Crystal, Symmetry, Case, Method, H-P bond distance at the defect site [Å]
molybdenite (MoS2), "P63/mmc, hexagonal", "hydrogen at an interstitial site next to phosphorus at the sulfur position, 2H polytype, lattice parameters from experiment, C3v defect in the 0 charge state", RPBE, 1.410